DFT results

* lead vanadium fluoride PbVF6 [R-3]: DFT (r2SCAN) (remark: doubtful: it includes the strain energy of another functional's geometry) formation energy -2.92 eV per atom
* Au-Ag compound Au2Ag3 [R-3m]: DFT (r2SCAN) formation energy -0.05 eV per atom
* Mn-Nb-Ga compound Mn4NbGa3 [I4/mmm]: MS1 (remark: doubtful: it includes the strain energy of another functional's geometry) formation energy -0.19 eV per atom
* scandium iridium iron boride ScIrFeB2 [I-4m2]: r2SCAN+rVV10 formation energy -0.61 eV per atom
* zirconium palladium antimonide ZrPdSb [Pnma]: DFT (LDA) (remark: doubtful: it includes the strain energy of another functional's geometry) formation energy -0.77 eV per atom
* Sn4S6SeTe [R3m]: PET-OMat-S (machine-learned potential) formation energy -0.33 eV per atom
* Y-Zn-In compound Y2ZnIn [Imm2]: BEEF-vdW formation energy -0.34 eV per atom
* Ca-Ir-Sn compound CaIr2Sn7 [I4/mmm]: PET-OMat-S (machine-learned potential) formation energy -0.32 eV per atom
* Al1 C2 Si1 Ti4 [P-6m2]: DFT-PBEsol formation energy -0.83 eV per atom
* As2 Ca3 Hg3 Sb1 [P-62m]: DFT-PBEsol formation energy -0.65 eV per atom
* Ta-Ni compound TaNi2 [Cmmm]: SevenNet-0 (machine-learned potential) formation energy -0.31 eV per atom
* Ru-Cu-Al compound RuCuAl2 [P4/mmm]: DFT-PBEsol formation energy -0.51 eV per atom
* Ga5AlSb3As3 [P3m1]: r2SCAN-L (remark: doubtful: it includes the strain energy of another functional's geometry) formation energy -0.29 eV per atom
* Ag2 Mn1 Se4 Si1 [I-4]: PET-OMat-S (machine-learned potential) formation energy -0.33 eV per atom
* CsKBi3 [Fmmm]: TPSS (remark: doubtful: it includes the strain energy of another functional's geometry) formation energy -0.29 eV per atom
* cubic perovskite PbVO3: DFT-PBEsol formation energy -1.91 eV per atom
* C12H16Cl2AuN4O8 [P-1]: rVV10 formation energy -0.13 eV per atom
* sodium magnesium cadmium phosphide NaMg3CdP3 [Pmm2]: DFT (r2SCAN) formation energy -0.55 eV per atom
* hafnium zirconium cobalt boride HfZrCo2B6 [C2/m]: DFT-PBEsol formation energy -0.73 eV per atom
* calcium scandium copper germanide CaScCu2Ge2 [P-3m1]: AM05 (remark: doubtful: it includes the strain energy of another functional's geometry) formation energy -0.58 eV per atom
* Ge1 In2 Te1 [I-42d]: DFT-PBEsol formation energy -0.10 eV per atom
* Cd3GeO [Pm-3m]: MACE-MPA-0 (machine-learned potential) formation energy -0.19 eV per atom
* Cu-In-Sn compound Cu12In3Sn [P4/mmm]: r2SCAN+rVV10 formation energy 0.02 eV per atom
* strontium lead chloride SrPbCl6 [R-3]: optPBE-vdW formation energy -1.50 eV per atom